Simulation summary

Task: estimate the HSE result for Al on Si's site next to Mg on Si's site in 4H-SiC [P63mc] (4H polytype, charge 0, spin 3/2, on the hexagonal site of Si and the quasi-cubic site of Si, about Cs symmetry, nucleus: C with 3 Si at 1.85 Å and 1 Al at 1.99 Å, 3.03 Å from the atom with the most spin).
Answer: A$_{iso}$(¹³C) 5.65 MHz, dipolar ¹³C hyperfine coupling constant T (A∥ = a$_{iso}$ + 2T) 2.48 MHz, site spin magnetisation (Voronoi-cell integration) 0.071 electrons, PAW-sphere s spin population of the atom 0.004 electrons and p-projected spin magnetization within the atom's PAW sphere 0.041 electrons

Task: estimate the PBEsol on HSE06 geometries result for a substitutional Cr impurity (CrC) in cubic diamond (carbon) (charge -1, spin 1/2, about D2d symmetry, nucleus: C with 4 C at 1.50 to 1.56 Å, 2.56 Å from the atom with the most spin, mean of 4 alike).
Answer: A$_{iso}$(¹³C) 37.2 MHz, dipolar ¹³C hyperfine coupling constant T (A∥ = a$_{iso}$ + 2T) 2.10 MHz and site spin magnetisation (Voronoi-cell integration) 0.016 electrons